Within scalar-relativistic ωB97M-V, the isolated neutral He–In diatomic system (lowest-lying state found, measured from the free-atom dissociation limit) (remark: not checked against measurements) is found to have an interatomic potential at 0.7 Å of 83.71 eV, an interatomic potential at 0.8 Å of 54.02 eV, an interatomic potential at 0.9 Å of 35.11 eV, an interatomic potential at 1 Å of 22.93 eV, an interatomic potential at 1.1 Å of 15.11 eV and an interatomic potential at 1.2 Å of 10.09 eV. the isolated neutral B–Hg diatomic system (lowest-lying state found, measured from the free-atom dissociation limit) was studied in scalar-relativistic CCSD(T) (remark: not checked against measurements), where its interatomic potential at 1.1 Å equals 32.76 eV, its interatomic potential at 1.2 Å equals 21.12 eV, its interatomic potential at 1.3 Å equals 13.62 eV, its interatomic potential at 1.4 Å equals 8.698 eV, its interatomic potential at 1.5 Å equals 5.495 eV and its interatomic potential at 1.6 Å equals 3.348 eV. Within scalar-relativistic r2SCAN, the isolated neutral Se–Cd diatomic system (lowest-lying state found, measured from the free-atom dissociation limit) (remark: not checked against measurements) is found to have an interatomic potential at 1.3 Å of 45.32 eV, an interatomic potential at 1.4 Å of 28.90 eV, an interatomic potential at 1.5 Å of 18.23 eV, an interatomic potential at 1.6 Å of 11.19 eV, an interatomic potential at 1.8 Å of 3.458 eV and an interatomic potential at 2 Å of 0.237 eV. the isolated neutral Rb–Tl diatomic system (lowest-lying state found, measured from the free-atom dissociation limit) was studied in scalar-relativistic PBE0 (remark: not checked against measurements), where its interatomic potential at 0.8 Å equals 686.5 eV, its interatomic potential at 0.9 Å equals 424.7 eV and its interatomic potential at 1 Å equals 268.8 eV. Within scalar-relativistic LDA, the isolated neutral Be–Ti diatomic system (lowest-lying state found, measured from the free-atom dissociation limit) (remark: not checked against measurements) is found to have an interatomic potential at 2.2 Å of -1.368 eV. Within scalar-relativistic MP2, the isolated neutral Ar–Co diatomic system (lowest-lying state found, measured from the free-atom dissociation limit) (remark: not checked against measurements; less sure, as one determinant describes the pair poorly) is found to have an interatomic potential at 0.3 Å of 3742.3 eV, an interatomic potential at 1.4 Å of 11.21 eV, an interatomic potential at 1.6 Å of 5.285 eV and an interatomic potential at 2.4 Å of 0.227 eV. Within scalar-relativistic LDA, an isolated pair of neutral Nb and Pd atoms (lowest electronic state found, relative to the separate atoms) (remark: not checked against measurements) is found to have an interatomic potential at 1.3 Å of 41.06 eV, an interatomic potential at 1.4 Å of 23.43 eV, an interatomic potential at 1.5 Å of 12.42 eV, an interatomic potential at 1.6 Å of 5.602 eV, an interatomic potential at 1.8 Å of -1.088 eV and an interatomic potential at 2 Å of -3.384 eV. Within scalar-relativistic LDA, the isolated neutral Si–Br diatomic system (lowest-lying state found, measured from the free-atom dissociation limit) (remark: not checked against measurements) is found to have an interatomic potential at 1.1 Å of 59.84 eV, an interatomic potential at 1.2 Å of 38.78 eV, an interatomic potential at 1.3 Å of 24.01 eV, an interatomic potential at 1.4 Å of 13.84 eV, an interatomic potential at 1.5 Å of 6.972 eV and an interatomic potential at 1.6 Å of 2.419 eV. Within scalar-relativistic MP2, the isolated neutral Mg–Ti diatomic system (lowest-lying state found, measured from the free-atom dissociation limit) (remark: not checked against measurements) is found to have an interatomic potential at 1 Å of 68.45 eV, an interatomic potential at 1.1 Å of 45.17 eV, an interatomic potential at 1.2 Å of 30.12 eV, an interatomic potential at 1.3 Å of 20.59 eV, an interatomic potential at 1.4 Å of 14.37 eV and an interatomic potential at 1.5 Å of 10.21 eV. Within scalar-relativistic CCSD(T), an isolated pair of neutral Li and Pb atoms (lowest electronic state found, relative to the separate atoms) (remark: not checked against measurements; lacks spin-orbit coupling, which matters here) is found to have an interatomic potential at 1.3 Å of 13.07 eV, an interatomic potential at 1.4 Å of 9.060 eV, an interatomic potential at 1.5 Å of 6.241 eV, an interatomic potential at 1.6 Å of 4.048 eV, an interatomic potential at 1.8 Å of 1.250 eV and an interatomic potential at 2 Å of -0.233 eV. Within scalar-relativistic ωB97M-V, the isolated neutral Be–Sn diatomic system (lowest-lying state found, measured from the free-atom dissociation limit) (remark: not checked against measurements) is found to have an interatomic potential at 0.4 Å of 812.6 eV, an interatomic potential at 0.45 Å of 601.5 eV, an interatomic potential at 0.5 Å of 458.7 eV, an interatomic potential at 0.6 Å of 275.1 eV, an interatomic potential at 0.7 Å of 165.5 eV and an interatomic potential at 0.8 Å of 102.2 eV. the isolated neutral Li–Ne diatomic system (lowest-lying state found, measured from the free-atom dissociation limit) was studied in scalar-relativistic ωB97M-V (remark: not checked against measurements), where its interatomic potential at 1.2 Å equals 3.483 eV, its interatomic potential at 1.3 Å equals 2.144 eV, its interatomic potential at 1.4 Å equals 1.349 eV, its interatomic potential at 1.5 Å equals 0.879 eV, its interatomic potential at 1.6 Å equals 0.600 eV and its interatomic potential at 1.8 Å equals 0.334 eV. Within scalar-relativistic r2SCAN, the isolated neutral Rb–Cs diatomic system (lowest-lying state found, measured from the free-atom dissociation limit) (remark: not checked against measurements) is found to have an interatomic potential at 1.4 Å of 71.17 eV, an interatomic potential at 1.5 Å of 52.45 eV, an interatomic potential at 1.6 Å of 38.62 eV, an interatomic potential at 1.8 Å of 20.96 eV, an interatomic potential at 2 Å of 11.53 eV and an interatomic potential at 2.2 Å of 6.386 eV. Within scalar-relativistic ωB97M-V, the isolated neutral Kr–Tl diatomic system (lowest-lying state found, measured from the free-atom dissociation limit) (remark: not checked against measurements; lacks spin-orbit coupling, which matters here) is found to have an interatomic potential at 1.1 Å of 169.9 eV, an interatomic potential at 1.2 Å of 113.0 eV, an interatomic potential at 1.3 Å of 76.68 eV, an interatomic potential at 1.4 Å of 52.79 eV, an interatomic potential at 1.5 Å of 36.73 eV and an interatomic potential at 1.6 Å of 25.77 eV. Within scalar-relativistic MP2, the isolated neutral F–Ti diatomic system (lowest-lying state found, measured from the free-atom dissociation limit) (remark: not checked against measurements) is found to have an interatomic potential at 0.4 Å of 881.3 eV, an interatomic potential at 0.45 Å of 645.8 eV, an interatomic potential at 0.5 Å of 470.0 eV, an interatomic potential at 0.6 Å of 247.8 eV, an interatomic potential at 0.7 Å of 135.9 eV and an interatomic potential at 0.8 Å of 77.90 eV. the isolated neutral Zr–Cs diatomic system (lowest-lying state found, measured from the free-atom dissociation limit) was studied in scalar-relativistic CCSD(T) (remark: not checked against measurements), where its interatomic potential at 0.35 Å equals 8461.9 eV, its interatomic potential at 0.4 Å equals 5813.2 eV, its interatomic potential at 0.45 Å equals 4181.0 eV, its interatomic potential at 0.5 Å equals 3113.5 eV, its interatomic potential at 0.6 Å equals 1800.2 eV and its interatomic potential at 0.7 Å equals 1054.6 eV. Within scalar-relativistic Hartree-Fock, the isolated neutral F–Ta diatomic system (lowest-lying state found, measured from the free-atom dissociation limit) (remark: not checked against measurements; lacks spin-orbit coupling, which matters here) is found to have an interatomic potential at 0.8 Å of 164.8 eV, an interatomic potential at 0.9 Å of 96.11 eV, an interatomic potential at 1 Å of 56.79 eV, an interatomic potential at 1.1 Å of 32.98 eV, an interatomic potential at 1.2 Å of 18.04 eV and an interatomic potential at 1.3 Å of 8.563 eV. the isolated neutral Ti–Rh diatomic system (lowest-lying state found, measured from the free-atom dissociation limit) was studied in scalar-relativistic r2SCAN (remark: not checked against measurements), where its interatomic potential at 0.25 Å equals 10177.3 eV, its interatomic potential at 0.3 Å equals 6737.0 eV, its interatomic potential at 0.35 Å equals 4509.0 eV, its interatomic potential at 0.4 Å equals 3146.7 eV, its interatomic potential at 0.45 Å equals 2264.0 eV and its interatomic potential at 0.5 Å equals 1666.8 eV. Within scalar-relativistic Hartree-Fock, the isolated neutral Ar–Ag diatomic system (lowest-lying state found, measured from the free-atom dissociation limit) (remark: not checked against measurements) is found to have an interatomic potential at 1.2 Å of 56.08 eV, an interatomic potential at 1.3 Å of 38.32 eV, an interatomic potential at 1.4 Å of 26.26 eV, an interatomic potential at 1.5 Å of 18.01 eV, an interatomic potential at 1.6 Å of 12.39 eV and an interatomic potential at 1.8 Å of 5.974 eV. Within scalar-relativistic PBE0, an isolated pair of neutral He and Si atoms (lowest electronic state found, relative to the separate atoms) (remark: not checked against measurements) is found to have an interatomic potential at 0.6 Å of 66.40 eV, an interatomic potential at 0.7 Å of 39.45 eV, an interatomic potential at 0.8 Å of 23.62 eV, an interatomic potential at 0.9 Å of 14.29 eV, an interatomic potential at 1 Å of 8.776 eV and an interatomic potential at 1.1 Å of 5.497 eV. Within scalar-relativistic CCSD(T), the isolated neutral Tc–Bi diatomic system (lowest-lying state found, measured from the free-atom dissociation limit) (remark: not checked against measurements) is found to have an interatomic potential at 0.5 Å of 4060.8 eV, an interatomic potential at 0.6 Å of 2262.0 eV, an interatomic potential at 0.7 Å of 1316.6 eV, an interatomic potential at 0.8 Å of 782.1 eV, an interatomic potential at 0.9 Å of 481.5 eV and an interatomic potential at 1 Å of 308.1 eV. Within scalar-relativistic MP2, the isolated neutral Sr–Bi diatomic system (lowest-lying state found, measured from the free-atom dissociation limit) (remark: not checked against measurements; lacks spin-orbit coupling, which matters here) is found to have an interatomic potential at 1.8 Å of 15.75 eV, an interatomic potential at 2 Å of 7.724 eV, an interatomic potential at 2.2 Å of 3.540 eV and an interatomic potential at 2.4 Å of 1.509 eV. the isolated neutral Zn–I diatomic system (lowest-lying state found, measured from the free-atom dissociation limit) was studied in scalar-relativistic Hartree-Fock (remark: not checked against measurements), where its interatomic potential at 2.2 Å equals -0.504 eV and its interatomic potential at 2.4 Å equals -1.091 eV. Within scalar-relativistic CCSD(T), the isolated neutral N–Te diatomic system (lowest-lying state found, measured from the free-atom dissociation limit) (remark: not checked against measurements) is found to have an interatomic potential at 1 Å of 67.07 eV, an interatomic potential at 1.1 Å of 40.56 eV, an interatomic potential at 1.2 Å of 23.16 eV, an interatomic potential at 1.3 Å of 12.08 eV, an interatomic potential at 1.4 Å of 5.245 eV and an interatomic potential at 1.5 Å of 1.216 eV. the isolated neutral Al–Sb diatomic system (lowest-lying state found, measured from the free-atom dissociation limit) was studied in scalar-relativistic LDA (remark: not checked against measurements), where its interatomic potential at 2 Å equals -0.978 eV, its interatomic potential at 2.2 Å equals -2.039 eV and its interatomic potential at 2.4 Å equals -2.538 eV. Within scalar-relativistic r2SCAN, the isolated neutral Nb–Te diatomic system (lowest-lying state found, measured from the free-atom dissociation limit) (remark: not checked against measurements) is found to have an interatomic potential at 0.35 Å of 8358.5 eV, an interatomic potential at 0.4 Å of 5733.7 eV, an interatomic potential at 0.45 Å of 4110.0 eV, an interatomic potential at 0.5 Å of 3055.0 eV, an interatomic potential at 0.6 Å of 1763.6 eV and an interatomic potential at 0.7 Å of 1028.2 eV. Within scalar-relativistic MP2, the isolated neutral Pd–Hf diatomic system (lowest-lying state found, measured from the free-atom dissociation limit) (remark: not checked against measurements) is found to have an interatomic potential at 0.4 Å of 7481.6 eV, an interatomic potential at 0.45 Å of 5187.2 eV, an interatomic potential at 0.5 Å of 3638.2 eV, an interatomic potential at 0.6 Å of 1932.0 eV, an interatomic potential at 0.7 Å of 1094.4 eV and an interatomic potential at 0.8 Å of 632.3 eV. Within scalar-relativistic PBE0, the isolated neutral F–Ir diatomic system (lowest-lying state found, measured from the free-atom dissociation limit) (remark: not checked against measurements; lacks spin-orbit coupling, which matters here) is found to have an interatomic potential at 0.8 Å of 175.3 eV, an interatomic potential at 0.9 Å of 103.3 eV, an interatomic potential at 1 Å of 60.64 eV, an interatomic potential at 1.1 Å of 34.24 eV, an interatomic potential at 1.2 Å of 17.87 eV and an interatomic potential at 1.3 Å of 7.937 eV. the isolated neutral Ne–Os diatomic system (lowest-lying state found, measured from the free-atom dissociation limit) was studied in scalar-relativistic Hartree-Fock (remark: not checked against measurements), where its interatomic potential at 0.6 Å equals 606.5 eV, its interatomic potential at 0.7 Å equals 344.0 eV and its interatomic potential at 0.8 Å equals 206.7 eV. the isolated neutral Au–Au diatomic system (lowest-lying state found, measured from the free-atom dissociation limit) was studied in scalar-relativistic PBE0 (remark: not checked against measurements), where its interatomic potential at 1 Å equals 360.4 eV, its interatomic potential at 1.1 Å equals 231.0 eV, its interatomic potential at 1.2 Å equals 149.3 eV, its interatomic potential at 1.3 Å equals 97.24 eV, its interatomic potential at 1.4 Å equals 62.47 eV and its interatomic potential at 1.5 Å equals 39.81 eV. Within scalar-relativistic CCSD(T), the isolated neutral B–S diatomic system (lowest-lying state found, measured from the free-atom dissociation limit) (remark: not checked against measurements) is found to have an interatomic potential at 0.07 Å of 10364.9 eV, an interatomic potential at 0.1 Å of 6155.4 eV, an interatomic potential at 0.125 Å of 4332.0 eV, an interatomic potential at 0.15 Å of 3210.3 eV, an interatomic potential at 0.2 Å of 1959.4 eV and an interatomic potential at 0.25 Å of 1293.4 eV. Within scalar-relativistic MP2, an isolated pair of neutral Ca and Fe atoms (lowest electronic state found, relative to the separate atoms) (remark: not checked against measurements; less sure, as one determinant describes the pair poorly) is found to have an interatomic potential at 1.8 Å of 2.444 eV.